Within DFT-PBEsol, a phosphorus-on-selenium substitution (P_{Se}) in Cd2SSe (space group P3m1, #156) (1/9 substitution) (remark: doubtful) is found to have a net spin magnetic moment per cell of 0.499 μ_B and a max. atomic spin moment m_s of 0.087 μ_B.